First-principles data

Compound  Symmetry  System  Method  Remark  Trap level E_t − E_v (0/+1) [eV]  Pressure derivative of the (+1/0) level position above the valence-band maximum [meV/GPa]  Pressure coefficient of E_C − ε(+1/0) [meV/GPa]
ZrSiO4  I41/amd  La on Zr's site next to Y on Zr's site, in its lowest form at each charge  DD-r2SCAN  not checked against measurements  0.84  -3  30